First-principles data

compound & symmetry & case & method & surface energy σ [J m-2] \\
\hline
rhombohedral AlZn$_3$(11$\bar{2}$0) slab & R$\bar{3}$m & 7.0 Å slab & r²SCAN & 0.86 \\
CuSn2 & Fm-3m & (111) surface, 7.4 Å film & GGA-PBEsol & 0.54 \\
Ca2LaNi & P4mm & (110) surface, 7.5 Å film & GGA-PBEsol & 0.67 \\
rhombohedral CuLa$_2$Si(11$\bar{2}$0) slab & R3m & 8.4 Å slab & r²SCAN & 1.00 \\
Pt8Ge & I4/mmm & (001) surface, 4.0 Å film & GGA-PBEsol & 2.01 \\
rutile molybdenum dioxide(110) slab & - & 9.8 Å slab & PET-OMat-S (machine-learned potential) & 1.16 \\
Th2N2S & P-3m1 & (11-20) surface, 15.9 Å film & HSE & 1.27 \\
rocksalt lead telluride(110) slab & - & 6.8 Å slab & SevenNet-l3i5 (machine-learned potential) & 0.44 \\